Q: What does r2SCAN on HSE06 geometries give for a Ti–H defect pair (Ti_{Hf}–H_{i}) in HZO (Pc) (polar orthorhombic phase, Hf and Zr in alternate (001) planes, charge -2, spin 1/2, about C1 symmetry, nucleus: Zr with 7 O at 2.05 to 2.25 Å, 3.42 Å from the atom with the most spin) (remark: hardly checked against measurements for such a metal; the isotropic part lacks core polarization; in a test radical the isotropic part was over 25% off the all-electron value)?
A: The axial hyperfine parameter b of ⁹¹Zr (defined by A∥ = a + 2b) is 0.18 MHz.

Q: What does r2SCAN on HSE06 geometries give for F on O's site next to F on O's site in monoclinic ZrO2 (P21/c) (charge +1, spin 1/2, on the O site with 3 Zr at a mean 2.09 Å and the O site with 3 Zr at a mean 2.09 Å, about C1 symmetry, nucleus: Zr with 7 O at 2.05 to 2.25 Å, 3.34 Å from the atom with the most spin) (remark: hardly checked against measurements for such a metal; the orbital term is left out, and may be large; the isotropic part lacks core polarization; in a test radical the isotropic part was over 25% off the all-electron value)?
A: The axial hyperfine parameter b of ⁹¹Zr (defined by A∥ = a + 2b) is 1.05 MHz.